formula  symmetry  method  volume [Å³/atom]
LaNNi₂O₅  C2/m  r2SCAN+U  12.4
CCr₃Mn₃  Fd-3m  r²SCAN  11.9
Zn3InBi3  P3  r2SCAN+rVV10  26.8
CoGa₂O₆Pt  Ibca  HSE06  10.4
Cs₂Ge₄Mg  Imm2  r²SCAN  41.1
O₆V₂Zr  Pbca  r2SCAN+U  10.5
GaNiO₃  P-1  r2SCAN+U  10.2
GeS₆SiSn  P6₃22  r2SCAN+rVV10  22.5